{"formula": "PdGeS", "sg": "#29", "case": "neutral V_S center, relative to the pure elements, supercell of 24 atoms", "xc": "MACE-MPA-0 (machine-learned potential)", "ΔEf [eV]": 1.50}
{"formula": "Hf₃Rh₂In₃", "sg": "#157", "case": "neutral Hf_Rh center, 48 atoms per supercell", "xc": "HISS", "density of states within about 0.4 eV of the Fermi energy [states/eV per atom]": 0.374}